DFT results

According to r2SCAN, Si on an Al site at the Σ5 (310)[001] symmetric tilt grain boundary of θ-phase CuAl2 (solute on the Al site 2.2 Å away from the interface plane, boundary area of 0.91 nm² per solute atom) (remark: not checked against measurements) has a ΔE_seg from a substitutional site in bulk CuAl2 (negative = attractive) of 0.07 eV.